Q: What does DFT-HSE06 give for Cu3TaTe4 (P-43m)?
A: The theoretical band gap is 0.6 eV.

Q: What does r2SCAN for the defects, against the other code's G0W0 band edges give for h-YInO3?
A: The p-type doping limit above G0W0's valence-band top is 1.38 eV and the n-type doping limit below G0W0's conduction-band bottom is -0.88 eV.

Q: What does the study of adsorption in HSE06 (starting from r2SCAN's structures) give for the (100) surface of Mg3NiO4 (I4/mmm)?
A: The adsorption energy of H2O by HSE06 is -0.47 eV, the adsorption energy of NH3 by HSE06 is -0.47 eV and the adsorption energy of H2O less that of NH3 by HSE06 is 0.00 eV.

Task: estimate the r2SCAN+rVV10 result for rhombohedral Mg2Cu3Zn (R-3m).
Answer: volume 14 Å³/atom

Task: estimate the GW (G0W0@r2SCAN) result for Sm2As4O9 (P-1) (remark: 4f levels left out).
Answer: theoretical band gap 5.5 eV

Q: What does r2SCAN+rVV10 give for KSrTa2O6 (P4/mmm)?
A: The formation energy is -3.1 eV/atom.

Task: estimate the DFT-r2SCAN result for orthorhombic BaRu2Ge2 (Fddd).
Answer: formation energy -0.5 eV/atom

Q: What does r2SCAN+rVV10 give for tetragonal PbBiSe2F (P4/nmm)?
A: The volume is 25 Å³/atom.

Q: What does RPBE give for the (20-1) surface of Sr3GaGe3 (C2/m)?
A: The adsorption energy of H by RPBE is 0.00 eV, the adsorption energy of OH by RPBE is -1.37 eV and the adsorption energy of H less that of OH by RPBE is 1.37 eV.

Q: What does PBE0 give for cubic HgTi8Sn7F48 (Fm-3m)?
A: The volume is 19 Å³/atom.

Task: estimate the DFT-r2SCAN result for a (100)-oriented tetragonal PrCoB surface (P4/nmm) (remark: on (100), with the saddle 0.46 eV below the gas).
Answer: barrier to splitting gaseous NH3 in r2SCAN 0.00 eV

Q: What does r2SCAN+rVV10 give for rhombohedral Sr3Bi2Te2S4 (R-3m)?
A: The density is 5.45 g/cm³, the energy above competing phases is 12 meV/atom and the cohesive energy is 4.07 eV/atom.

Q: What does DFT-r2SCAN give for tetragonal Ti2Ni2Sn (P42/mnm)?
A: The density is 7.51 g/cm³, the energy above competing phases is 13 meV/atom, the cohesive energy is 4.88 eV/atom and the states at Fermi level is 0.46 per eV per atom.

Task: estimate the r2SCAN+rVV10 result for monoclinic LaGeS3 (P21/c).
Answer: density 4.33 g/cm³, energy above competing phases 24 meV/atom and cohesive energy 4.98 eV/atom

Task: estimate the DFT-r2SCAN result for a (201)-oriented orthorhombic Mg2Pd5Sb surface (Pbam) (remark: on (201), next to Pd).
Answer: energy of H2's fragments side by side in r2SCAN -1.04 eV

Task: estimate the r2SCAN+rVV10 result for NaNdS2 (R-3m).
Answer: density 4.01 g/cm³ and energy above competing phases -72 meV/atom

Q: What does DFT-r2SCAN give for a (110)-oriented orthorhombic Al10Ge2O19 surface (Cmc21)?
A: The surface energy is 1.4 J/m2.

Task: estimate the DFT-r2SCAN result for trigonal SrGe2 (P-3m1).
Answer: shear modulus 33 GPa and Young's modulus 81 GPa

Q: What does r2SCANh give for monoclinic Zn16Se15Cl (Cm)?
A: The formation energy is -0.8 eV/atom.

Q: What does DFT-r2SCAN give for the (001) surface of Sn7Ge16WO48 (C2)?
A: The surface energy is 0.8 J/m2.

Task: estimate the r2SCAN with spin-orbit coupling result for monoclinic MgHg2Te3 (Cc) (temperature: 300, doping: 20).
Answer: peak power factor with electrons at 300 K for 10 fs 0.9 μW/(cm K²), peak power factor with electrons at 300 K for 10 fs along the best axis 0.9 μW/(cm K²), conductivity mass with 10²⁰ holes per cm³ at 300 K 0.61 mₑ, peak power factor with holes at 300 K for 10 fs 5.7 μW/(cm K²) and peak power factor with holes at 300 K for 10 fs along the best axis 5.8 μW/(cm K²)

Task: estimate the DFT-HSE06 result for tetragonal Ba2SeO5 (I4mm).
Answer: theoretical band gap 4.0 eV

Q: What does r2SCAN+rVV10 give for a (10-1)-oriented triclinic C6H18B10O2 surface (P-1)?
A: The surface energy is 0.1 J/m2.

Q: What does DFT-r2SCAN give for Sc2Ti2N3 (C2/m)?
A: The shear modulus is 138 GPa and the Young's modulus is 333 GPa.